DFT results

Compound	Space group	System	Functional	Remark	Result	experimental value
CsCl-type caesium bromide	-	-	PBE	-	volume 42.4 Å^3/atom	-
hexagonal SnC (tin monocarbide)	P6₃mc, No. 186	(101̄0) slab, 9.2 Å layer with hydrogen surface passivation	PBEsol	-	surface energy referenced to the bulk and molecular H₂ -0.169 J/m²	-
AlBN₂	-	(112̄0)-oriented film, approximately 7 Å thick, indexed in the ordered unit cell, with In on the outermost Al sites	r2SCAN	-	electron affinity χ 3.18 eV	-
(1 0 0) C49-titanium disilicide surface	-	7.0-Å-thick slab	optB88-vdW	-	DOS near EF (about ±0.2 eV) 0.586 states/eV per atom	-
triclinic TiBr₃ (titanium(III) bromide)	P1̄, No. 2	-	PBE+D3(BJ)	-	formation energy from the elements -1.45 eV/atom	TiBr3 (phase not stated): formation enthalpy = -548.5 kJ/mol, or -1.421 eV/atom (298 K)
D022-Ga₃Ti	-	-	PBE	-	formation energy from the elements -0.37 eV/atom	-
orthorhombic InS	Pnnm	(001) surface, 5.9 Å film	r2SCAN+D4	-	electron affinity χ 4.70 eV	-
monoclinic OPb₄SSeTe	P2/m, No. 10	-	optB88-vdW	doubtful: it includes the strain energy of another functional's geometry	excess enthalpy over a mechanical mixture of P2/m Pb₄S₂SeTe and P2/m Pb₄O₂SeTe 56.29 meV atom⁻¹	-